Calculated properties

Task: estimate the BEEF-vdW result for CaNi$_{3}$CuAg (Amm2) (remark: doubtful: it includes the strain energy of another functional's geometry).
Answer: energy relative to the composition-weighted average of CaNi$_{3}$Cu$_{2}$ and CaNi$_{3}$Ag$_{2}$ in their P6/mmm forms 16.32 meV per atom